r2SCAN gives Cs2Mn4SnTe3 (Amm2) a density ρ of 5.01 g/cm^3, an E_hull (compound itself excluded from the hull) of 80 meV/atom and a crystal binding energy relative to isolated atoms of 3.09 eV/atom.

r2SCAN+U gives FeMoBr6 (P-31m) a density ρ of 4.12 g/cm^3.

r2SCAN predicts that Y2Zn3Bi4 (P63/mmc) has a density ρ of 7.67 g/cm^3, an E_hull (compound itself excluded from the hull) of 126 meV/atom, a crystal binding energy relative to isolated atoms of 2.81 eV/atom and an electronic density of states at the Fermi level N(EF) of 0.12 per eV per atom.

r2SCAN+U predicts that LiCo2F6 (P42nm) has a density ρ of 4.07 g/cm^3 and an E_hull (compound itself excluded from the hull) of -3 meV/atom.